First-principles data

Q: What does r2SCAN+U+rVV10 give for Rb2CuICl3 (space group Aea2)?
A: The absolute local spin moment on Cu including SOC is 0.52 μ_B.

Task: estimate the r2SCAN result for MnTi2Te4 (space group C2/m).
Answer: absolute local spin moment on Mn including SOC 4.30 μ_B, absolute local spin moment on Ti including SOC 0.74 μ_B and net spin moment with SOC 2.87 μB per formula unit

Q: What does r2SCAN+rVV10 give for K<sub>4</sub>Y<sub>3</sub>MnTe<sub>8</sub> (space group R-3m)?
A: The absolute local spin moment on Mn including SOC is 4.33 μ_B and the net spin moment with SOC is 4.13 μB per formula unit.

Task: estimate the r2SCAN result for WFe4Al (space group F-43m).
Answer: absolute local spin moment on W including SOC 0.67 μ_B, absolute local spin moment on Fe including SOC 2.42 μ_B and net spin moment with SOC 8.43 μB per formula unit

Task: estimate the r2SCAN+rVV10 result for Rb3InPu3S8 (space group R-3m).
Answer: absolute local spin moment on Pu including SOC 4.32 μ_B and net spin moment with SOC 13.56 μB per formula unit

Task: estimate the r2SCAN+rVV10 result for LiTl<sub>3</sub>Np<sub>2</sub>Te<sub>6</sub> (space group C2/m).
Answer: absolute local spin moment on Np including SOC 3.15 μ_B

Task: estimate the r2SCAN+rVV10 result for KEuI<sub>3</sub> (space group Cmcm).
Answer: absolute local spin moment on Eu including SOC 6.91 μ_B and net spin moment with SOC 6.98 μB per formula unit

Task: estimate the r2SCAN result for TiTaPd<sub>2</sub> (space group P4/mmm).
Answer: absolute local spin moment on Ti including SOC 0.63 μ_B

Task: estimate the r2SCAN result for Na3Cr3SnS8 (space group R-3m).
Answer: absolute local spin moment on Cr including SOC 2.77 μ_B

Task: estimate the r2SCAN+rVV10 result for Tl2PaBr4F2 (space group C2/m).
Answer: absolute local spin moment on Pa including SOC 0.70 μ_B and net spin moment with SOC 0.94 μB per formula unit

Task: estimate the r2SCAN result for CuSbF<sub>7</sub> (space group Imma).
Answer: absolute local spin moment on Cu including SOC 0.75 μ_B

Q: What does r2SCAN+U give for Na<sub>2</sub>PuO<sub>4</sub> (space group Pbam)?
A: The absolute local spin moment on Pu including SOC is 1.72 μ_B and the net spin moment with SOC is 1.88 μB per formula unit.

Task: estimate the r2SCAN result for BaCuCmO<sub>2</sub>(BO<sub>3</sub>) (space group P4bm).
Answer: absolute local spin moment on Cu including SOC 0.51 μ_B and absolute local spin moment on curium including SOC 6.33 μ_B

Task: estimate the r2SCAN result for Na<sub>2</sub>NpTiS<sub>4</sub> (space group P2/m).
Answer: absolute local spin moment on Np including SOC 3.14 μ_B and absolute local spin moment on Ti including SOC 1.14 μ_B

Task: estimate the r2SCAN result for CePt<sub>3</sub>B (space group P4mm).
Answer: absolute local spin moment on Ce including SOC 0.77 μ_B and net spin moment with SOC 0.78 μB per formula unit

Q: What does r2SCAN give for UAmS<sub>3</sub> (space group Pnma)?
A: The absolute local spin moment on U including SOC is 2.07 μ_B, the absolute local spin moment on Am including SOC is 5.99 μ_B and the net spin moment with SOC is 8.73 μB per formula unit.

Task: estimate the r2SCAN result for VFe2Pt6 (space group Fmmm).
Answer: absolute local spin moment on V including SOC 1.51 μ_B, absolute local spin moment on Fe including SOC 3.29 μ_B, absolute local spin moment on Pt including SOC 0.24 μ_B and net spin moment with SOC 6.08 μB per formula unit

Q: What does r2SCAN give for LiAc<sub>2</sub>RuO<sub>6</sub> (space group P2<sub>1</sub>/c)?
A: The absolute local spin moment on Ru including SOC is 1.54 μ_B.

Q: What does r2SCAN+U give for triclinic I7In3U (space group P1, #1)?
A: The absolute local spin moment on U including SOC is 1.99 μ_B and the net spin moment with SOC is 1.90 μB per formula unit.

Task: estimate the r2SCAN result for Li<sub>3</sub>HfV<sub>2</sub>Se<sub>6</sub> (space group C2/m).
Answer: absolute local spin moment on V including SOC 2.13 μ_B

Task: estimate the r2SCAN+rVV10 result for EuYAuTe<sub>3</sub> (space group Cmcm).
Answer: absolute local spin moment on Eu including SOC 6.90 μ_B and net spin moment with SOC 6.98 μB per formula unit

Task: estimate the r2SCAN result for CrPd<sub>3</sub>Pt<sub>4</sub> (space group I4/mmm).
Answer: absolute local spin moment on Cr including SOC 3.04 μ_B and net spin moment with SOC 3.61 μB per formula unit

Task: estimate the r2SCAN result for YbFeOSe (space group P6<sub>3</sub>mc).
Answer: absolute local spin moment on Fe including SOC 2.81 μ_B

Task: estimate the r2SCAN result for Fe<sub>2</sub>Ni<sub>6</sub>Pt (space group C2/m).
Answer: absolute local spin moment on Fe including SOC 3.15 μ_B, absolute local spin moment on Ni including SOC 0.78 μ_B, absolute local spin moment on Pt including SOC 0.35 μ_B and net spin moment with SOC 10.70 μB per formula unit